NiCu5 (10-10) [P-3m1], 4.3 Å thick film / DFT (r2SCAN) / electron work function 4.60 eV
Zr2CuSi4 (001) [Cmcm], 3.7 Å thick film / DFT-PBEsol / electron work function 4.33 eV
Sc2Ni6Si (0001) [P-3m1], 10.6 Å thick film / DFT-PBEsol / electron work function 4.69 eV
Mn2IrSi (110) [F-43m], 4.1 Å thick film / hybrid DFT (HSE06) / electron work function 3.98 eV
Pt5In, slab cut parallel to the (010) plane, thickness ~12 Å, Ag replacing the outermost Pt atoms / BLYP / electron work function 3.72 eV
TiTaW2 (110) [F-43m], 9.0 Å thick film / HSE12s+SOC / electron work function 4.80 eV
Ti3Se2 [I4/mmm], 2D slab, 2-layer stack / HSE06+D3(BJ) / electron work function 4.27 eV
MgSc3Fe2 (101) [P4/mmm], 11.9 Å thick film / DFT (r2SCAN) / electron work function 3.47 eV
Sc3As2S, (10-10) film, about 10 Å thick ({211} on the underlying cubic axes), with Bi for the outermost Sc / DFT (r2SCAN) (remark: doubtful) / electron work function 4.26 eV
RuIr2Co2, slab cut parallel to the (0001) plane, thickness: approx. 10 Å, indexing: ordered cell, substitution: Cu for outermost Ir / hybrid DFT (HSE06) (remark: doubtful) / electron work function 4.26 eV
Ag5Cu3 (100) [I4mm], 3.9 Å thick film / hybrid DFT (HSE06) / electron work function 4.37 eV
Ta2Nb5, slab cut parallel to the (0001) plane, ~13 Å thick ({111} of the parent cubic lattice) / hybrid DFT (HSE06) / electron work function 3.84 eV